compound	symmetry	theory	remark	density of states within about 0.4 eV of the Fermi level [states/eV per atom]
CdO	Fm-3m	r²SCAN+rVV10	doubtful: the average over energy may be far from the value at the Fermi level itself, and can even change the other way	0.204